First-principles data

r²SCAN+rVV10 predicts that erbium-doped wurtzite AlN (41.7% of cation sites) (zero external stress, single Al28Er20N48 SQS cell, concerted ferroelectric switching via layered hexagonal geometry) (remark: this method missed its lab check; real films switch at far lower fields) has an ideal coercive field from the steepest point of the switching energy profile, forward of 15.4 MV/cm and a backward-switching intrinsic E_c, from the steepest gradient of the energy–polarization path of 18.3 MV/cm.
HSE06 on r²SCAN+rVV10 geometries predicts that the 180° DW on (11-20) in wurtzite-type Al0.667Yb0.333N (inversion domain boundary of armchair type, one random atomic arrangement on 240 sites, no configurational averaging) (remark: not checked against measurements) has a wall energy of 221 mJ/m².
LAK on r²SCAN geometries predicts that an O atom (bonded to 2 In and 1 Zn; 2.93 Å from the defect) at an O vacancy (charge +2; the missing O was bonded to 2 In and 2 Zn; nearest metals Zn at 2.0 Å, Zn at 2.4 Å, In at 2.4 Å, In at 2.7 Å and Zn at 3.0 Å) in a-InGaZnO (In:Ga:Zn = 5:1:6) (remark: such values missed their lab check; a learned potential made the glass; the sign means little, as η is near 1) has an oxygen-17 quadrupolar coupling C_Q of 3.19 MHz.
LAK on r²SCAN geometries predicts that an H atom (neighbours Ga at 1.65 Å (which has 3 O), Zn at 1.72 Å (3 O); nearest O at 2.79 and 2.80 Å) at an O vacancy holding one H (charge -1; as H on metal; the missing O was bonded to 2 Ga and 1 Zn; nearest metals Ga at 1.8 Å, Zn at 1.9 Å, Ga at 2.7 Å, Ga at 3.1 Å and Ga at 3.4 Å) in amorphous In-Ga-Zn oxide (In:Ga:Zn = 1:1:4) (remark: such values missed their lab check, which had only other elements; a learned potential made the glass; it may ionize in a larger cell; metals trap two of the electrons, and in HSE06 such forms are almost never as stable as charge +1) has a ²H quadrupole coupling constant C_Q of 0.085 MHz and an electric-field-gradient (EFG) asymmetry η of 0.18.
dielectric-dependent range-separated hybrid r²SCAN predicts that Zr adsorbed on free-standing single-layer 2H-MoS2 (remark: such values missed their lab check) has a (+2/+1) charge transition level above the VBM of 0.75 eV, a (+2/+1) charge transition level below the CBM of 2.01 eV and a position of the +2/+1 defect transition level relative to E_vac of -5.91 eV.
a mean-field microkinetic model on optB88-vdW//rev-vdW-DF2 (worse than guessing on published processes) gives thermal ALD of ruthenium on Ru(10-15) with RuCp(CO)2Et as the precursor and O2 as the co-reactant (doses: 10 Pa for 2 s then 100 Pa for 10 s, with 5 s purges) (remark: this model missed its lab check; every site acts as a step edge in the model; the precursor already loosens a ligand as it lands; the model has no sink for the precursor's carbon, so any that stays limits growth; no sign that the precursor is stable; saturation is unsure, as dense layers rebuild the surface) a highest temperature of the ALD window, scanned from 50 to 400 °C of 400 °C.
r²SCAN-D4//ωB97X-D3(BJ) predicts that the gas-phase reaction Hf(CH3O)3Cp + Si(OH)(NH2)3 → Hf(OSi(NH2)3)(CH3O)3 + CpH (second reactant: a molecular model of a silanol on nitride; surface modeled: silicon nitride) (remark: not checked against measurements; another of the model's groups binds in the highest saddle, which may lie too low) has an activation enthalpy ΔH‡ at 298 K for the singlet pathway from isolated reactants of -7.3 kJ mol⁻¹.
r2SCAN gives a Ga atom (bonded to 4 O; 3.24 Å from the defect) at an O vacancy holding one H (charge +1; as H on metal; the missing O was bonded to 2 In, 1 Ga and 1 Zn; nearest metals Zn at 2.1 Å, Ga at 2.2 Å, In at 2.6 Å, In at 2.7 Å and Ga at 3.3 Å) in amorphous InGaZnO4 of low density (4.75 g/cm³) (remark: such values missed their lab check; a learned potential made the glass) a ⁷¹Ga QCC (C_Q) of -17.8 MHz and an electric-field-gradient (EFG) asymmetry η of 0.31.
one-shot HSE06 on r²SCAN+rVV10 orbitals and geometries predicts that a substrate-free film comprising 8 (111) cation planes of the cubic ZrO2 crystal (P-43m) (bare surfaces, constrained to its original symmetry) (remark: not checked against measurements; keeps its phase only while its symmetry is held; the k-mesh can miss a band edge) has a higher of the two faces' vacuum levels minus the valence band edge energy of 7.79 eV, a depth of the valence band maximum below the lower of the two surface vacuum levels of 7.71 eV, a χ (face with higher E_vac) of 2.47 eV, an electron affinity relative to the lower of the film's two vacuum levels of 2.39 eV and a calculated band-gap energy (counting any surface states) of 5.32 eV.
PBEsol on HSE06 geometries predicts that the V(Al)-C(Al) complex in alpha-aluminum oxide (charge 0, spin 1, about C1 symmetry, nucleus: Al with 6 O at 1.89 to 1.95 Å, part of the defect, 3.71 Å from the atom with the most spin) (remark: the ground state is unsure) has a ²⁷Al quadrupolar coupling constant of 3.64 MHz and a spin density integrated over the atom's Voronoi cell of 0.000 electrons.
r²SCAN+rVV10 predicts that Eu-doped tetragonal (P42/nmc) Hf0.5Zr0.5O2 with Eu on 6.25% of cation sites and compensating vacancies on 1.56% of O sites (σ = 0, single SQS configuration, Hf15Zr15Eu2O63) has a Eu effective coordination number of 7.8, a d_mean(Eu), bond length of 2.362 Å, a Hf effective coordination number of 6.5, a d_mean(Hf), bond length of 2.132 Å, a Zr effective coordination number of 6.7 and a d_mean(Zr), bond length of 2.152 Å.
DD-PBE0 on HSE06 geometries predicts that O on As's site next to a vacancy of Ga in zinc-blende GaAs [F-43m] (charge 0, spin 1, about Cs symmetry, nucleus: As with 4 Ga at 2.45 to 2.47 Å, 4.09 Å from the atom with the most spin, mean of 2 alike) (remark: the isotropic part lacks core polarization) has an isotropic part of the ⁷⁵As hyperfine interaction of 5.49 MHz and a ⁷⁵As anisotropic hyperfine constant b (A∥ = a + 2b) of 7.50 MHz.
r²SCAN+rVV10 predicts that Sn(NMe2)4 adsorbed on bare β-Ga2O3(010) (not dissociated, surface concentration 0.73E14 cm-2) (remark: partly dissociated, with a bond stretched by over 18%; the surface is metastable, as it has a lower form) has an E_def,surf of 1.90 eV, a molecular deformation energy on adsorption of 3.14 eV, an interaction energy (E_int) of the distorted fragments, adsorbate and surface of -9.94 eV and a dispersion component of the adsorption energy from the nonlocal correlation functional of -1.07 eV.
r²SCAN+rVV10 gives the band of the skeletal bend at C bonded to two C and Si (mixed with the C-C stretch of CH bonded to two C; antisymmetric Si-O stretch of O bonded to two Si; one mode per cell) at the reacting site after the step O-H* + SiPh(OMe)3 → O-SiPh(OMe)2* + MeOH on OH-terminated α-cristobalite SiO2(101) with 4.9 single Si-OH groups per nm² (1.6 nm² surface cell) (remark: the product may have lower forms) a relative weight of the specified vibration in the band of 20 %.
B2GP-PLYP-D3(BJ)//ωB97X-D3(BJ) gives the formation of the CO⁺/Ni(C2H4)(CO)2⁻ ion pair in electron collisions with free Ni(C2H4)(CO)3 molecules (remark: not checked against measurements) an E_th (thermochemical, 0 K) of 15.17 eV.
PBEsol + transition-state theory with r²SCAN vibrations predicts that an adsorbed Si atom on Si-terminated LaSi2(101) (ThSi2 structure) (lowest-energy surface reconstruction found within the (1×1) cell) (remark: the same calculation in r2SCAN missed its lab check on pure metals' adatoms; a lower path may exist) has a decimal logarithm of the defect diffusivity in cm²/s for surface migration along [010] at 300 °C of -5.1, a decimal logarithm of the thickness-weighted surface mass diffusivity δD in cm³/s at 100 °C, [010] direction, in the stoichiometric crystal of -19.4, a decimal logarithm of the thickness-weighted surface mass diffusivity δD in cm³/s at 300 °C, [010] direction, in the stoichiometric crystal of -16.1 and a decimal logarithm of the thickness-weighted surface mass diffusivity δD in cm³/s at 400 °C, [010] direction, in the stoichiometric crystal of -15.3.